[r2SCAN+D3(BJ)] orthorhombic zinc metagermanate (Pnma, no. 62), silver atom occupying a germanium lattice site, 1 in 8 (remark: doubtful: it includes the strain energy of another functional's geometry): substitution energy = 6.85 eV
[SOGGA] rhombohedral magnesium beryllium cadmium sulfide Mg₂BeCdS₄ (R3m, no. 160), manganese atom occupying a cadmium lattice site (site 1 of 2), 1 in 6 (remark: doubtful: it includes the strain energy of another functional's geometry): substitution energy = 0.18 eV
[MACE-MPA-0+D3(BJ) (machine-learned potential)] Al3BP3As (Pmm2), Sb substituting for As, 1 in 4: substitution energy = 1.13 eV
[optB88-vdW] HfGa2-type TiAl₂, palladium atom occupying a titanium lattice site, 1 in 8 (remark: doubtful: it includes the strain energy of another functional's geometry): substitution energy = 0.23 eV
[vdW-DF2] monoclinic lutetium scandium aluminum oxide Lu₂ScAlO₆ (C2/m, no. 12), zirconium atom occupying a scandium lattice site, 1 in 4 (remark: doubtful: it includes the strain energy of another functional's geometry): substitution energy = 2.47 eV
[r2SCAN+rVV10] ε-InSe (P-6m2), Al substituting for In (site 2 of 2), 1 in 16: substitution energy = -0.34 eV
[r²SCAN] LaF3 (P-3c1), Cl substituting for F (next to 6 F and 3 La), 1 in 54: substitution energy = 3.14 eV
[SevenNet-l3i5 (machine-learned potential)] monoclinic rubidium magnesium zinc selenide Rb₂MgZn₂Se₄ (C2/m, no. 12), copper atom occupying a magnesium lattice site, 1 in 4: substitution energy = 2.69 eV
[optB88-vdW] D022 titanium trialuminide, tungsten atom occupying a titanium lattice site, 1 in 9 (remark: doubtful: it includes the strain energy of another functional's geometry): substitution energy = 0.82 eV
[r²SCAN] Mo3Pt2Cu3 (P-4m2), Ga substituting for Pt (next to 8 Cu and 4 Mo), 1 in 8: substitution energy = 0.71 eV
[MACE-MPA-0 (machine-learned potential)] tetragonal silicon disulfide (I4̄2d, no. 122), bismuth atom occupying a silicon lattice site, 1 in 16: substitution energy = 2.29 eV
[HSE] hexagonal ruthenium trioxide (P6₃22, no. 182), chlorine atom occupying an oxygen lattice site, 1 in 18 (remark: doubtful: it includes the strain energy of another functional's geometry): substitution energy = 0.65 eV
[SevenNet-l3i5 (machine-learned potential)] 4M-yttrium fluoroselenide, iodine atom occupying a selenium lattice site (site 4 of 4), 1 in 16: substitution energy = 0.46 eV
[rVV10] monoclinic tantalum diselenide (Cm, no. 8), silicon atom occupying a selenium lattice site (site 1 of 2), 1 in 24: substitution energy = 2.04 eV
[r²SCAN] tetragonal intermetallic Sr₂MgIn₃Al₄ (P4̄m2, no. 115), cadmium atom occupying an aluminum lattice site (site 1 of 3), 1 in 16: substitution energy = -0.26 eV
[PET-OMAD-S (machine-learned potential)] monoclinic hafnium titanium carbide Hf₃Ti₂C₅ (C2/m, no. 12), tantalum atom occupying a titanium lattice site, 1 in 6: substitution energy = -0.33 eV
[r²SCAN] monoclinic Ga₂Al₄As₅Sb (Cm, no. 8), germanium atom occupying an arsenic lattice site (site 2 of 5), 1 in 15: substitution energy = 1.74 eV
[r²SCAN] triclinic lead tin mercury selenide Pb₃Sn₂HgSe₆ (P1̄, no. 2), gold atom occupying a lead lattice site (site 2 of 2), 1 in 9 (remark: doubtful: this method may have relaxed the cell to another structure than the given one): substitution energy = 1.41 eV
[HSE] tetragonal cesium cadmium chloride Cs₃CdCl₅ (I4/mcm, no. 140), gallium atom occupying a cadmium lattice site, 1 in 4 (remark: doubtful: it includes the strain energy of another functional's geometry): substitution energy = 1.39 eV
[MACE-MPA-0+D3(BJ) (machine-learned potential)] ZrPtSSe3, In substituting for Zr in a sheet, 1 in 6: substitution energy = 2.79 eV
[SOGGA] Cu2ZnAl2 (P2/c), Ga substituting for Zn, 1 in 6 (remark: doubtful: it includes the strain energy of another functional's geometry): substitution energy = -0.17 eV
[HSE] Mn6CN2 (P-31m), P substituting for N, 1 in 6 (remark: doubtful: it includes the strain energy of another functional's geometry): substitution energy = 0.37 eV
[SevenNet-l3i5 (machine-learned potential)] tetragonal titanium molybdenum antimonide Ti₂MoSb (P4/mmm, no. 123), zirconium atom occupying a titanium lattice site, 1 in 16: substitution energy = 0.32 eV
[SOGGA] tetragonal intermetallic Ni₉In₂Sn (P4/mmm, no. 123), zinc atom occupying a nickel lattice site (site 1 of 4), 1 in 36 (remark: doubtful: it includes the strain energy of another functional's geometry): substitution energy = -0.16 eV